Calculated properties

PBE run on MnSe(001) surface (Fm-3m), 7.9 Å film (remark: not the ground state) finished: electronic density of states near the Fermi level (within about 0.2 eV) = 0.317 states/eV per atom, spin polarization P close to the Fermi level = -27.24 %, largest local spin magnetic moment μ_spin = 4.509 μ_B
optB86b-vdW run on B1 YSe finished: electronic density of states near the Fermi level (within about 0.2 eV) = 0.495 states/eV per atom, average vF = 8.490 10⁵ m/s
PBE run on CoPd3 (Pm-3m), (111) surface, 6.7 Å film finished: electronic density of states near the Fermi level (within about 0.2 eV) = 1.440 states/eV per atom, spin polarization P close to the Fermi level = -70.74 %, largest local spin magnetic moment μ_spin = 2.159 μ_B
PBEsol run on Cd2NF(11-20) surface (R-3m), 5.2 Å film finished: electronic density of states near the Fermi level (within about 0.2 eV) = 0.480 states/eV per atom
WC run on NaFeAs(100) surface (P4/nmm), 5.8 Å film (remark: doubtful) finished: electronic density of states near the Fermi level (within about 0.2 eV) = 1.186 states/eV per atom
PBEsol run on Hf2CO (R-3m), (10-10) surface, 3.7 Å film finished: electronic density of states near the Fermi level (within about 0.2 eV) = 0.644 states/eV per atom
PBE run on α-Pt2Si finished: electronic density of states near the Fermi level (within about 0.2 eV) = 0.252 states/eV per atom, average vF = 10.38 10⁵ m/s
LDA run on PtNiGeSi(010) surface (P21/m), 7.1 Å film finished: electronic density of states near the Fermi level (within about 0.2 eV) = 0.535 states/eV per atom
PBE run on hcp Re(11-20) surface (P63/mmc), 12.4 Å film finished: electronic density of states near the Fermi level (within about 0.2 eV) = 0.843 states/eV per atom
PBE run on TiCrH (Amm2) finished: electronic density of states near the Fermi level (within about 0.2 eV) = 0.766 states/eV per atom, average vF = 3.478 10⁵ m/s
optB86b-vdW run on Zr6CN5 (C2/m), (100) surface, 9.8 Å film (remark: doubtful: the k-mesh, or the interpolation on it, may be too coarse) finished: electronic density of states near the Fermi level (within about 0.2 eV) = 0.400 states/eV per atom
PBE run on NiSb2(100) surface (Pnnm), 5.2 Å film finished: electronic density of states near the Fermi level (within about 0.2 eV) = 0.750 states/eV per atom
PBEsol run on CrSb, film, in (10-10) orientation,, about 10 Å thick finished: electronic density of states near the Fermi level (within about 0.2 eV) = 0.410 states/eV per atom, spin polarization P close to the Fermi level = 59.24 %, largest local spin magnetic moment μ_spin = 3.732 μ_B
PBEsol run on AgCuIn4(100) surface (I422), 10.2 Å film finished: electronic density of states near the Fermi level (within about 0.2 eV) = 0.455 states/eV per atom
PBEsol run on NiAl3(11-20) surface (R-3m), 4.3 Å film finished: electronic density of states near the Fermi level (within about 0.2 eV) = 0.670 states/eV per atom
PBE+D3(BJ) run on In2BAs3 (P3m1) finished: electronic density of states near the Fermi level (within about 0.2 eV) = 0.068 states/eV per atom
PBE+D3(BJ) run on Hg2AsI (R3m), isolated sheet, 2 layers finished: electronic density of states near the Fermi level (within about 0.2 eV) = 0.092 states/eV per atom
PBE run on IrPd2NiSi2(11-20) surface (P3m1), 7.9 Å film finished: electronic density of states near the Fermi level (within about 0.2 eV) = 0.545 states/eV per atom
vdW-DF-C09 run on hcp Ag(0001) surface, 7.1 Å film (remark: doubtful) finished: electronic density of states near the Fermi level (within about 0.2 eV) = 0.291 states/eV per atom
SCAN run on TaTiSi2, (100) film, about 7 Å thick (on the ordered crystal's own axes), with Nb for the outermost Ti finished: electronic density of states near the Fermi level (within about 0.2 eV) = 0.677 states/eV per atom
optB86b-vdW run on B1 InN(110) surface, 9.8 Å film finished: electronic density of states near the Fermi level (within about 0.2 eV) = 0.149 states/eV per atom
rev-vdW-DF2 run on 1T-CrTe2 (P-3m1), isolated sheet, 1 layer finished: electronic density of states near the Fermi level (within about 0.2 eV) = 0.636 states/eV per atom, spin polarization P close to the Fermi level = 69.24 %, largest local spin magnetic moment μ_spin = 2.643 μ_B
PBE run on Cr3S4-type Fe3Se4(010) surface, 6.8 Å film finished: electronic density of states near the Fermi level (within about 0.2 eV) = 0.690 states/eV per atom, spin polarization P close to the Fermi level = -7.18 %, largest local spin magnetic moment μ_spin = 2.063 μ_B
r²SCAN run on Nb2CS2 (R-3m), isolated sheet, 1 layer finished: electronic density of states near the Fermi level (within about 0.2 eV) = 0.301 states/eV per atom